{"formula": "gaseous SbMe2(NHtBu)⁻", "case": "doublet, anion of: (tert-butylamido)dimethylantimony", "xc": "ωB97X-D3(BJ)", "remark": "the ion is at best metastable", "Sb Hirshfeld charge [e]": 0.00, "lowest net Hirshfeld charge of an individual CH₃ ligand [e]": -0.31, "most positive Hirshfeld charge of an individual coordinated methyl group [e]": -0.21, "Hirshfeld group charge of t-BuNH [e]": -0.48, "unpaired spin population on antimony from Hirshfeld analysis": 0.56, "lowest spin population on any one methyl ligand from Hirshfeld analysis": 0.03}
{"formula": "gaseous SbH2(OSiMe3)⁻", "case": "doublet, anion of: dihydrido(trimethylsiloxo)antimony", "xc": "ωB97X-D3(BJ)", "Sb Hirshfeld charge [e]": -0.08, "Hirshfeld charge of the least positive terminal H on the central Sb [e]": -0.17, "maximum partial charge (Hirshfeld) of any monatomic H ligand on the central Sb [e]": -0.09, "sum of Hirshfeld atomic charges over the OSi(CH3)3 ligand [e]": -0.66, "unpaired spin population on antimony from Hirshfeld analysis": 0.76, "minimum Hirshfeld spin population ρs among H atoms bonded only to the central Sb": 0.01}